{"formula": "oxygen vacancy with incorporated fluorine near the interface of amorphous SiO2 on amorphous InGaZnO4, model 2", "case": "0.4 Å into the amorphous SiO2 from interface 1", "xc": "HSE06", "remark": "one site in one model; one charge is only metastable; includes a wider rearrangement of the stack; this method missed its lab check", "ε(+1/0) − E_VBM, a-InGaZnO4 [eV]": 4.67, "ε(+1/-1) − E_VBM, a-InGaZnO4 [eV]": 3.63}
{"formula": "gaseous Si(NEt2)2", "case": "name: bis(diethylamido)silicon", "xc": "ωB97X-D3(BJ)", "energy of zero-point vibrations [eV]": 7.687}
{"formula": "Si-I", "case": "interstitial W atom, charge +1, spin 1/2, about C3v symmetry", "xc": "r²SCAN on HSE06 geometries", "remark": "sensitive to the k-mesh", "summed spin population Σρ(Si) [electrons]": 0.71, "summed spin population Σρ(W) [electrons]": 0.29}
{"formula": "Zr(NEtMe)4 adsorbed on dried amorphous SiO2, with strained, exposed Si and 1.4 free OH per nm²", "case": "coverage 0.69 per nm², intact", "xc": "rev-vdW-DF2//r²SCAN+rVV10", "remark": "the same calculation in r2SCAN+rVV10 missed its lab check; one small patch, and a learned potential made the glass; the surface is metastable, as it has a lower form; at best metastable, as a reacted form is lower in r2SCAN+rVV10", "binding energy to the surface (negative if bound) [eV]": -2.54}
{"formula": "otherwise clean Si(001)-2×1, with its top layer of Ge", "case": "reaction SiH2Cl* → SiHCl* + H* (decomposition of an adsorbed fragment; the group's H moves to a surface Ge atom that is three or more bonds from its site, and its Si atom bonds to a surface Ge atom that is three or more bonds from its site) at the two atoms of one dimer (Ge-SiH2Cl and Ge-Cl), 2.36 nm² cell", "xc": "r²SCAN+rVV10", "remark": "this method missed its lab check on barriers; a lower path may exist; a state with two lone dangling bonds may have a lower, spin-polarized form; other bonds change too", "E_a,rev [eV]": 0.95}
{"formula": "β-Si3N4(0001) termination carrying 6.0 NH2 + 6.0 NH per nm²", "case": "surface N atom (bonded to 3 Si, and to Hf of the adsorbate; 1.2 Å below the adsorbate-free surface's top heavy atom) beside the adsorbed product of the step N-Hf(NH2)(NMe2)2* + NH3 → N-Hf(NH2)2(NMe2)* + HNMe2 (earlier: Hf(NMe2)4 binds at N-H and loses NMe2 as HNMe2, then NH3 replaces the grafted group's NMe2 with NH2, releasing HNMe2), coverage 0.67 per nm²", "xc": "HSE06 ΔSCF on r²SCAN+rVV10 geometries", "remark": "its lab check passed, but had no case like this; the product may have lower forms", "BE(N 1s) relative to E_vac of the surface prior to adsorption (single-line experimental calibration) [eV]": 400.72, "ΔBE(N 1s) vs. the substrate peak [eV]": 0.28}
{"formula": "F⁻-induced rupture of the Ge–Ge bond in the model SiGe cluster GeH(GeH3)(SiH3)-GeH3 in water", "case": "3 further explicit waters, etchant at 1 mol/L, direct path with no adduct", "xc": "PBE0-D3(BJ)/SMD//B3LYP-D4", "remark": "this method missed its lab check; ωB97M-V's barriers for Ge and SiGe are far above those from measured etch rates", "maximum Gibbs energy rise from the reactants or any minimum to a later transition state at 25 °C [kJ/mol]": 169.7, "log10 k (Eyring, per bond, k in s⁻¹, 25 °C, 1 M etchant)": -16.9}
{"formula": "gas-phase dissociative electron attachment e⁻ + GaMe2(SH) → GaMe(SH)⁻ + CH3", "xc": "r²SCAN-D4//ωB97X-D3(BJ)", "remark": "not checked against measurements", "0 K thermochemical limit for the reaction [eV]": 1.38}
{"formula": "the gas-phase dissociation WHF5⁺ (rearranged) → WF5⁺ + H", "xc": "ωB97M-V//ωB97X-D3(BJ)", "remark": "not checked against measurements", "ΔE of dissociation at 0 K [eV]": 2.23}
{"formula": "aqueous Ge-Ge bond oxidation with H2O2 as the oxidant in the GeH(SiH3)2-GeH3 cluster used to model SiGe", "case": "3 further explicit waters, etchant at 1 mol/L, one-step oxidation", "xc": "ωB97M-V/SMD//B3LYP-D4", "remark": "this method missed its lab check; B3LYP-D4 and ωB97M-V disagree, so the saddle may be misplaced; probably too high, as this functional overestimates saddles with a long O-O bond; ωB97M-V's barriers for Ge and SiGe are far above those from measured etch rates", "maximum Gibbs energy rise from the reactants or any minimum to a later transition state at 25 °C [kJ/mol]": 184.5, "log10 k (Eyring, per bond, k in s⁻¹, 25 °C, 1 M etchant)": -19.5, "decimal logarithm of the second-order Eyring rate coefficient per bond in dm³ mol⁻¹ s⁻¹ at 25 °C and infinite dilution": -19.5}
{"formula": "wurtzite Al0.67Sc0.33N carrying Zn on the cation sublattice at 4.17% site occupancy and O on the anion sublattice at 4.17% site occupancy", "case": "stress-free, one quasi-random Al30Sc16Zn2N46O2 cell", "xc": "r²SCAN+rVV10", "cell volume per cation [Å3]": 23.04, "lattice constant ratio (c/a)": 1.514, "mean dimensionless internal parameter, u": 0.3993}
{"formula": "gas-phase dissociative electron attachment e⁻ + SnCl2(NEt2) → SnCl(NEt2)⁻ + Cl", "xc": "ωB97M-V//ωB97X-D3(BJ)", "remark": "not checked against measurements", "0 K thermochemical limit for the reaction [eV]": 1.37}
{"formula": "the reaction MoH* + H* → Mo* + H2* on Mo(110)", "xc": "r²SCAN+rVV10//rev-vdW-DF2", "remark": "this method puts whole depositions too far uphill", "surface reaction energy ΔE, each adsorbate in its own cell [eV]": 0.96}
{"formula": "4H-CSi", "sg": "P63mc", "case": "Cu dopant on a Si site, 4H polytype, charge -1, spin 1, on the hexagonal site of Si, about C3v symmetry, nucleus: C with 4 Si at 1.88 to 1.90 Å, 4.76 Å from the atom with the most spin, mean of 6 alike", "xc": "HSE06", "remark": "not fully relaxed", "¹³C Fermi contact term a [MHz]": 5.75, "¹³C anisotropic hyperfine parameter b (A∥ = a + 2b) [MHz]": 1.91, "atomic spin population (Voronoi partitioning) [electrons]": 0.033, "s-orbital spin population in the atom's PAW sphere [electrons]": 0.002, "local p-channel spin population (PAW-sphere projection) [electrons]": 0.019}
{"formula": "a-InGaZnO (In:Ga:Zn = 4:1:1)", "case": "O atom (bonded to 2 In, 1 Ga and 1 Zn; 2.70 Å from the defect) at interstitial H (charge +1; as a hydroxyl; nearest metals Zn at 2.4 Å, In at 2.5 Å, In at 2.6 Å, In at 2.7 Å and In at 2.7 Å)", "xc": "r²SCAN", "remark": "such values missed their lab check; a learned potential made the glass", "nuclear quadrupole coupling constant C_Q of ¹⁷O [MHz]": -2.23, "asymmetry parameter η of the electric field gradient tensor": 0.22}
{"formula": "bare a-InGaZnO4", "case": "surface Ga atom (bonded to 3 O, and to C of the adsorbate; 2.4 Å below the adsorbate-free surface's top heavy atom) beside reacted GaEt3 (split into C4H10Ga (on O) and C2H5 (on Ga)), coverage 0.86 per nm²", "xc": "r²SCAN ΔSCF on r²SCAN+rVV10 geometries", "remark": "its lab check passed, but had no case like this; one small patch, and a learned potential made the glass; other products may be lower", "ΔBE(Ga 2p3/2) vs. the substrate peak [eV]": -0.28, "Ga 2p3/2 initial-state shift vs. the substrate line [eV]": -0.23, "Ga 2p3/2 XPS shift due to final-state effects, measured from the substrate's own peak [eV]": -0.05}